compound, space group, functional, result
C6H6Al2F2O4, P-1, SevenNet-0+D3(BJ) (machine-learned potential), mean atomic volume 10.1 A^3/atom
Hf3Sc3Rh4In6, Amm2, GGA-PBEsol, mean atomic volume 19.2 A^3/atom
WVS4, R3m, r2SCAN+D3(BJ), electronic DOS in a window of about ±0.2 eV centered on the Fermi energy 0.174 states/eV per atom; spin polarisation near the Fermi level -70.90 %; largest on-site spin moment 0.983 Bohr magnetons
AuPd4, Immm, GGA-PBEsol, E_f -0.02 eV per atom